Simulation summary

formula & method & minimum adsorbate–surface C–Ru distance [angstrom] & minimum adsorbate–surface N–Ru distance [angstrom] & longest C–H bond in the adsorbed species [angstrom] & C-C bond length of the adsorbed species [angstrom] & length of the C–O bond in the adsorbed state [angstrom] & longest C–N bond in the adsorbed species [angstrom] \\
\hline
CH3NC(CH)O adsorbate on Ru(10-11) & rev-vdW-DF2 & 2.07 & 2.11 & 1.11 & 1.47 & 1.22 & 1.48 \\